DFT results

AgSi2BO6 (C2/c) (at 300 K) was studied in r2SCAN, where its median mean free path Λ of thermal energy carriers equals 3.7 nm, its median v_g of heat-carrying phonons equals 3.3 km s⁻¹ and its κ-weighted median phonon relaxation time equals 1.1 ps. hexagonal Nb₄GaC₃ (P6₃/mmc) was studied in r2SCAN, where its pressure dependence ∂ν_i/∂P of the highest-frequency vibration equals 3.1 cm-1/GPa, its Grüneisen parameter γ_i of the highest-wavenumber mode equals 1.08, its lowest Grüneisen parameter among modes from 50 cm-1 upward equals 1.08 and its bulk modulus equals 230 GPa. trigonal AlSnO₃ (P-31m) (T = 600 K) was studied in r2SCAN, where its 3rd-order/2nd-order force ratio in percent for thermal displacements with classical statistics equals 20, its 100 × τ_4ph⁻¹/τ_total⁻¹ for heat-carrying modes equals 6 and its wave-like tunneling share of κ_L in percent equals 4. monoclinic CsRbZnBr₄ (P2₁/m) was studied in r²SCAN+rVV10, where its √⟨u²⟩ per Cartesian component for Cs at 0 K equals 0.056 Å, its √⟨u²⟩ per Cartesian component for Rb at 0 K equals 0.060 Å, its √⟨u²⟩ per Cartesian component for Zn at 0 K equals 0.053 Å and its √⟨u²⟩ per Cartesian component for Br at 0 K equals 0.060 Å. Within r2SCAN, orthorhombic SrCuCrS₃ (Cmcm) (T = 300 K) is found to have a median mean free path Λ of thermal energy carriers of 19 nm, a median v_g of heat-carrying phonons of 2.7 km s⁻¹ and a κ-weighted median phonon relaxation time of 7.4 ps. CaZnAsF (P4/nmm) (at 300 K) was studied in r2SCAN, where its lattice thermal conductivity (k_L) equals 3.7 W/(m K), its lattice contribution to thermal conductivity in the isotopically pure limit equals 3.7 W/(m K), its κ_L at 100 nm grain size equals 2.7 W/(m K), its lattice thermal diffusivity α_L equals 1.6 mm²/s, its ρc_v equals 2.23 MJ/(m³ K) and its heat-capacity-weighted relative anharmonic linewidth (% of phonon frequency) equals 2.4. Within r2SCAN, tetragonal Ir₅Sn₇ (I4mm) is found to have a u_rms of Ir along c at 298 K of 0.071 Å, a √⟨u_⊥c²⟩ of Ir at 298 K of 0.071 Å, a u_rms of Sn along c at 298 K of 0.077 Å and a √⟨u_⊥c²⟩ of Sn at 298 K of 0.072 Å. Within r2SCAN, La2YAgS5 (Cmc21) is found to have a centroid of the Ag-projected phonon DOS of 77 cm-1, a centroid of the La-projected phonon DOS of 102 cm-1, a centroid of the Y-projected phonon DOS of 147 cm-1 and a centroid of the S-projected phonon DOS of 222 cm-1. monoclinic KNaTiO₃ (C2/c) was studied in r2SCAN (remark: without LO-TO splitting), where its highest-frequency Γ mode without LO–TO splitting equals 806 cm-1. Within r2SCAN, monoclinic Ca₂Al₂SiO₇ (P2₁) (remark: signs depend on the cell's orientation) is found to have a Pockels coefficient r22 of -0.12 pm/V and a Pockels coefficient r61 of -0.05 pm/V. α-CuGaO₂ was studied in r2SCAN, where its Fröhlich binding energy for holes equals 127 meV and its Fröhlich binding energy for electrons equals 54 meV. cubic Na₆CaI₈ (Fm-3m) (T = 300 K) was studied in r²SCAN+rVV10, where its wavenumber below which modes carry 50% of the heat in a polycrystal with 100 nm grains equals 32 cm-1 and its wavenumber below which modes carry 90% of the heat in a polycrystal with 100 nm grains equals 65 cm-1. Within r2SCAN, Al2SbAs (I-42d) is found to have a Fröhlich binding energy for holes of 10 meV and a Fröhlich binding energy for electrons of 8 meV. Within r²SCAN+rVV10, SnGeO3 (R-3) (at 600 K) is found to have a lattice thermal conductivity (k_L) of 9.2 W/(m K), a lattice contribution to thermal conductivity in the isotopically pure limit of 9.3 W/(m K), a κ_L at 100 nm grain size of 5.0 W/(m K), a lattice thermal diffusivity α_L of 3.5 mm²/s, a ρc_v of 2.61 MJ/(m³ K) and a heat-capacity-weighted relative anharmonic linewidth (% of phonon frequency) of 2.7. monoclinic Sr₂Co(BO₃)₂ (C2/m) (T = 600 K) was studied in r²SCAN+U, where its wavenumber below which modes carry 50% of the heat in a polycrystal with 100 nm grains equals 79 cm-1 and its wavenumber below which modes carry 90% of the heat in a polycrystal with 100 nm grains equals 280 cm-1. Free holes in orthorhombic PtSiSb (Pbca) was studied in r²SCAN+SOC (remark: The undoped crystal's own electrons and holes change the coefficient by 10 μV/K or more up to 10¹⁸ per cm³ at 300 K, up to 10¹⁹ at 600 K and up to 10²⁰ at 900 K, and the second set's often at heavier doping and lower temperature too. Those values hang on the gap, and on giving electrons and holes the same relaxation time. HSE06 gives these bands a gap of 0.40 eV), where its thermopower S with 1e+18 carriers/cm³ at 900 K equals 114 uV/K, its thermopower S with 1e+19 carriers/cm³ at 900 K equals 139 uV/K, its thermopower S with 1e+20 carriers/cm³ at 900 K equals 232 uV/K and its thermopower S with 1e+21 carriers/cm³ at 900 K equals 114 uV/K.